[DFT (r2SCAN)] an extra Ni atom in amorphous Al2SiO5, charge -1, Fermi level at mid-gap, mean over cells' lowest sites (remark: not checked against measurements; a learned potential made the glass): dissolution energy relative to bulk Ni = 3.53 eV, dissolution energy with respect to a free Ni atom = -1.06 eV
[PBEsol on r2SCAN geometries] Mo interstitial in a-MgAl2O4, charge state q = 0, lowest-energy site per supercell, averaged over supercells (remark: not checked against measurements; a learned potential made the glass): dissolution energy relative to bulk Mo = 5.40 eV, dissolution energy with respect to a free Mo atom = -1.72 eV